{"compound": "orthorhombic InCrO4", "space_group": "Cmcm, orthorhombic", "method": "r2SCAN+U", "quadrupole coupling size (Cr) [MHz]": 25.4, "highest NQR line (Cr) [MHz]": 12.8}
{"compound": "VNi6Rh2", "space_group": "C2/m", "method": "r2SCAN", "mean Bader basin volume (V) [Å³]": 8.8, "mean Bader basin volume (Ni) [Å³]": 10.9, "mean Bader basin volume (Rh) [Å³]": 14.9}